Calculated properties

At the rev-vdW-DF2//r²SCAN+rVV10 level, the reaction O-[C3H9Si]* + Ta(NtBu)(NMe2)3 → O-Ta(NtBu)(NMe2)2* + [C3H9Si]NMe2 (Ta(NtBu)(NMe2)3 = (tert-butylimido)tris(dimethylamido)tantalum) at a full inhibitor layer of (dimethylamino)trimethylsilane (bound by SiMe3(NMe2) + H* → SiC3H9* + C2H7N; 0.7 per nm²) on methylated amorphous SiO2 (a model of SiOCH), with 2.8 Si-CH3 and 1.4 OH per nm² (1.45 nm² cell) (remark: not checked against measurements; one patch of a glass that a learned potential made; the slab may have a lower form) shows a reaction energy (from the separated reactants to the adsorbed products) of -0.27 eV and a reaction energy (from the separated reactants to the separated products) of -0.31 eV.

At the r²SCAN+rVV10 level, a Cl atom (in BCl2; bonded to B; one of 2 alike) of reacted BCl3 (split into BCl2F (with F from the slab, with no bond to the surface) and Cl (on Si)) on F–Si(100)(2×1) with one Si–F bond per dimer atom (coverage = 0.85/nm2) (remark: other products may be lower) shows a bond length Cl-B of 1.74 Å and a height above the adsorbate-free surface's top heavy atom of 2.2 Å.

According to r²SCAN+rVV10, a substrate-free HfO2 film with a thickness of 5 cation layers, cut parallel to the (111) plane of the polar Pca21 crystal (polar along c, each face carrying 3 HCl per 45 Å² surface cell) (remark: not checked against measurements; sensitive to the arrangement of H) has a vacuum level at the polarization's positive face minus that at its negative face of -1.69 eV and a change in ionisation energy from the bare film (from the bulk band edge, mean of both faces) of 0.96 eV.

At the r²SCAN level, tellurium-doped ZrO2 in the polar Pca2_1 phase, Te on 12.5% of cation sites (stress-free, Zr28Te4O64 SQS supercell, one configuration) (remark: not checked against measurements) shows a Hill bulk modulus of 186 GPa and a Hill shear modulus of 96 GPa.

According to DFT-LDA, monoclinic (P21/c) HfO2 with Sc on 6.25% of the cation sites, compensating vacancies on 1.56% of the O sites and uncompensated vacancies on 3.12% of the O sites (stress-free, one quasi-random Hf30Sc2O61 cell) (remark: not checked against measurements) has an energy relative to the polar Pca21 phase of -37.6 meV per formula unit.

At the r²SCAN ΔSCF on r²SCAN+rVV10 geometries level, an I atom (bonded to Hf; one of 4 alike) of intact adsorbed HfI4 on a-Si3N4 with 4.3 NH2/nm² and 4.3 NH/nm² (coverage = 0.86/nm2) (remark: not checked against measurements; one small patch, and a learned potential made the glass; the surface is metastable, as it has a lower form; at best metastable, as a reacted form is lower) shows a core-level I 3d5/2 binding-energy shift (relative to I bonded to Hf in gaseous HfI4) of -3.34 eV, an initial-state part of the I 3d5/2 shift (relative to I bonded to Hf in gaseous HfI4) of -2.27 eV and a final-state (screening) part of the I 3d5/2 shift (relative to I bonded to Hf in gaseous HfI4) of -1.07 eV.

According to PBEsol on r²SCAN geometries, Ag on W's site in amorphous WSi2 (mean over sites) (remark: not checked against measurements; a learned potential made the glass; other atoms move most in some hops; some hops end in hardly any well; some hops differ from the host atom's; sites were chosen for an easy hop of the host's atom) has an activation energy of the vacancy hop relative to W's own (barrier difference less binding) of -1.90 eV.

According to DFT-LDA, the perovskite modification of SrTiO3 ((110) film at 0% biaxial strain, space group Cm, pseudocubic axes a ≤ b, single domain at 0 K and fixed strain) (remark: the same calculation in r2SCAN+rVV10 missed its lab check; a very soft mode makes the permittivity uncertain normal to the film; functionals disagree over twofold along one direction; functionals disagree on how polar it is; the cell is polar, so this may be a frozen ferroelectric's response; its symmetry isn't settled; omits the quantum motion that keeps real SrTiO3 non-polar) has a mean static permittivity of 4270, a static permittivity normal to the film of 890, a static permittivity along a of 740, a static permittivity along b of 650 and a static permittivity along c of 11420.

According to RPBE//rev-vdW-DF2, CH3C(CH3)NH adsorbed on Si-terminated TaSi2(10-12) (remark: the same calculation in rev-vdW-DF2 missed its lab check) has an adsorption energy (negative if bound) of -0.59 eV and a formation energy (against CH4(g), NH3(g) and H2(g)) of 2.89 eV.

At the RPBE level, an Ag_Ni center in fluorite-type nickel disilicide (remark: not checked against measurements) shows an isotropic principal value of the elastic dipole (positive if it expands the crystal) of 13.6 eV.

According to LAK on r²SCAN geometries, an O atom (bonded to 3 In and 1 Zn; 3.90 Å from the defect) at interstitial H (charge -1; as H on metal; nearest metals In at 1.8 Å, In at 2.0 Å, In at 2.9 Å, In at 2.9 Å and In at 3.0 Å) in amorphous oxide of In and Zn in the atomic ratio 1:1 (remark: such values missed their lab check; a learned potential made the glass; usually not the lowest form at this charge) has a quadrupole coupling C_Q of ¹⁷O of 2.61 MHz.

According to rev-vdW-DF2, the Ag_2 cluster on a 1T-HfS2 monolayer (most stable structure located, not reacted with the substrate) (remark: the same calculation in r2SCAN+rVV10 missed its lab check) has a binding energy per atom against isolated adatoms (positive if bound) of 0.00 eV, an energy to detach one atom as an isolated adatom of -0.01 eV, an energy per atom relative to the bulk metal of 1.46 eV and a binding energy per atom against free atoms (positive if bound) of 1.31 eV.